DFT results

[DFT (PBEsol)] β-Mg2Si, biaxially strained by +3% in the (110) plane, cell otherwise fixed: E(ε) − E(0) = 15.69 meV/atom, average of the two in-plane principal stresses (tension taken as positive) = 3.710 GPa
[MACE-MPA-0 (machine-learned potential)] CoB in Pnma, biaxial ε∥ = -1.5%, (010) plane: E(ε) − E(0) = 3.856 meV/atom, average of the two in-plane principal stresses (tension taken as positive) = -5.569 GPa
[MACE-MPA-0 (machine-learned potential)] Ge3Si7 in R3m, biaxial ε∥ = +1.5%, (0001) plane: E(ε) − E(0) = 5.269 meV/atom, average of the two in-plane principal stresses (tension taken as positive) = 2.581 GPa
[DFT (LDA)] K3HCl2 in P-3m1, +0.75% uniaxial strain along [11-20]: E(ε) − E(0) = 0.090 meV/atom, uniaxial stress (tension positive) = 0.151 GPa
[DFT (PBEsol)] GeSi2 in P-3m1, biaxial ε∥ = -0.5%, (0001) plane: E(ε) − E(0) = 0.669 meV/atom, average of the two in-plane principal stresses (tension taken as positive) = -1.036 GPa
[SevenNet-0 (machine-learned potential)] Ga6P2As3Sb in P-4m2, biaxially strained by +3% in the (001) plane, cell otherwise fixed: E(ε) − E(0) = 16.40 meV/atom, average of the two in-plane principal stresses (tension taken as positive) = 3.468 GPa
[MACE-MPA-0 (machine-learned potential)] PbSnSSe in P2/m, biaxial ε∥ = +0.8%, (010) plane: E(ε) − E(0) = 0.885 meV/atom, average of the two in-plane principal stresses (tension taken as positive) = 0.635 GPa
[DFT (LDA)] Sn2PbGeSe2Te2 in Pm, +1.6% biaxial strain in the (001) plane, other dimensions held: E(ε) − E(0) = 3.889 meV/atom, average of the two in-plane principal stresses (tension taken as positive) = 1.395 GPa